Computed values

Zn3Hf5 [P4/mmm, tetragonal] | WC | density of states N(E) averaged over approximately EF ± 0.2 eV: 0.676 states/eV per atom
PdCd [P4/mmm], (110) surface, 8.5 Å film | DFT-PBEsol | density of states N(E) averaged over approximately EF ± 0.2 eV: 0.450 states/eV per atom
ZrScTe(001) [P4/nmm, tetragonal], 7.9 Å film | mBEEF | density of states N(E) averaged over approximately EF ± 0.2 eV: 1.465 states/eV per atom
Ag2Ca3Ba2(110) [C2/m, monoclinic], 8.4 Å film | MS0 | density of states N(E) averaged over approximately EF ± 0.2 eV: 0.959 states/eV per atom
Pd2Co(010) [Immm, orthorhombic], 9.2 Å film | DFT-PBEsol | density of states N(E) averaged over approximately EF ± 0.2 eV: 1.234 states/eV per atom | spin polarisation of the electronic states near the Fermi level: -66.06 % | highest spin moment of any atom: 2.084 μB
Ti2Zr2N3 [C2/m, monoclinic] | DFT-r2SCAN | density of states N(E) averaged over approximately EF ± 0.2 eV: 0.461 states/eV per atom
Zr3C [R-3m, rhombohedral] | DFT-HSE06 | density of states N(E) averaged over approximately EF ± 0.2 eV: 0.634 states/eV per atom | Fermi velocity averaged over the Fermi surface: 3.485 10⁵ m/s
Ni2Mn(001) [I41/amd, tetragonal], 10.8 Å film | DFT-HSE06 | density of states N(E) averaged over approximately EF ± 0.2 eV: 0.200 states/eV per atom | spin polarisation of the electronic states near the Fermi level: 11.31 % | highest spin moment of any atom: 4.124 μB
MoTa5(10-10) [P-3m1, trigonal], 4.0 Å film | DFT (LDA) | density of states N(E) averaged over approximately EF ± 0.2 eV: 1.538 states/eV per atom
MoSi2-type AlAu2(101), 9.3 Å film | r2SCAN+SOC | density of states N(E) averaged over approximately EF ± 0.2 eV: 0.327 states/eV per atom
YRh2Zn4 [P42/mnm], (100) surface, 7.4 Å film | DFT-r2SCAN (remark: doubtful) | density of states N(E) averaged over approximately EF ± 0.2 eV: 0.381 states/eV per atom
Ba3Au4 [Immm], (100) surface, 10.9 Å film | DFT-HSE06 | density of states N(E) averaged over approximately EF ± 0.2 eV: 0.515 states/eV per atom